Calculations on Mo<sub>3</sub>O<sub>4</sub>F<sub>4</sub> (P3m1) with r2SCAN+rVV10 yield a net magnetic moment μ of 0.0 μB per atom.